DFT results

compound & symmetry & system & theory & remark & result \\
\hline
HfO$_2$ & Pca2$_1$, #29 & V$_{Hf}$-H$_{i}$, charge -3, C1 symmetry, local vibrational mode: the 2nd highest of 2, a bend or wag of H across its bond to O & PBEsol at r²SCAN's lattice & - & harmonic vibrational frequency 824 cm^-1 \\
rearranged form of amorphous SiO2 with F & - & one impact of a neutral 35 eV Ar atom, incident along the normal, aimed at a point 0.1 Å from the middle of the widest gap between the top atoms, on a line that passes 1.84 Å from F 0.5 Å below the top and 1.56 Å from O 1.2 Å below the top, slab at 0 K, at the moment of the greatest force on the projectile & PBEsol on r²SCAN geometries & not checked against measurements; one trajectory, not a mean; a learned potential made the glass & potential energy relative to the slab at rest and the projectile at infinity 15.96 eV \\
clean (110) facet of W & - & reaction HfCl4 → HfCl3* + Cl* at a full inhibitor layer of thiophene (bound by thiophene → C4H4S*; 2.7 per nm²), 1.48 nm² supercell & optB88-vdW//r²SCAN+rVV10 & not checked against measurements & reaction energy before product desorption, relative to the separated reactants -0.49 eV \\
otherwise hydrogen-terminated Ge(110) surface & - & band of the Si-H stretch of SiH bonded to Ge (mixed with the Ge-H stretch of GeH bonded to three Ge; one mode per cell) at the reacting site after the step SiH3* → SiH* + H2(g) (at two bonded surface atoms (Ge-SiH3 and Ge-H)), cell area 1.4 nm² & rev-vdW-DF2 & not checked against measurements; the product may have lower forms & infrared band strength per cell for out-of-plane polarisation 0.4 km/mol \\
reduced-density amorphous InGaZnO$_4$ (ρ = 5.24 g cm⁻³) & - & O atom (neighbours Zn at 1.90 Å (which has 3 O), Ga at 1.96 Å (5 O), In at 2.23 Å (5 O), In at 2.49 Å (5 O); 3.26 Å from the defect) at an O vacancy (charge +2; the missing O was bonded to 1 Ga and 2 Zn; nearest metals Zn at 2.1 Å, Zn at 3.1 Å, Zn at 3.3 Å, Zn at 3.4 Å and In at 3.4 Å) & r²SCAN ΔSCF & not checked against measurements; a learned potential made the glass; includes a lasting rearrangement of the glass; without the cell's charged background, about 0.2 eV higher per unit of positive charge & ΔBE(O 1s) relative to the O mean in the defect-free film 0.38 eV \\
gaseous RhH2F & - & name: fluorodihydridorhodium & ωB97M-V//ωB97X-D3(BJ) & not checked against measurements & anion vertical electron detachment energy (VEDE) 2.84 eV \\
AlN(10$\bar{1}$0) clean surface & - & reaction NH3(g) → NH2* + H* (dissociative adsorption; NH2 goes to the Al atom and H to the N atom) at two bonded surface atoms (bare Al and bare N), 1.23 nm² surface cell & HSE06-D3(BJ)//r²SCAN+rVV10 & r2SCAN+rVV10 missed its lab check on barriers & transition-state energy relative to the adsorbed state 0.78 eV; apparent barrier referenced to separated reactants -1.18 eV; reverse barrier 1.35 eV \\
β-Si3N4 & P63/m & C on Si's site next to P on Si's site, charge -1 & r2SCAN & such values missed their lab check & Si 2p E$_B$(defective) − E$_B$(pristine) in the initial-state picture for an atom 3.0 Å from the defect centre -0.47 eV; N 1s E$_B$(defective) − E$_B$(pristine) in the initial-state picture for an atom 3.5 Å from the defect centre 0.17 eV; Si 2p E$_B$(defective) − E$_B$(pristine) in the initial-state picture for an atom 3.6 Å from the defect centre -0.74 eV; Si 2p E$_B$(defective) − E$_B$(pristine) in the initial-state picture for an atom 3.8 Å from the defect centre -1.30 eV; N 1s E$_B$(defective) − E$_B$(pristine) in the initial-state picture for an atom 4.0 Å from the defect centre -0.47 eV; initial-state N 1s BE shift vs. pristine bulk (one atom at 4.4 Å from the defect center, lower-valued of 2 distinct environments there) -0.97 eV \\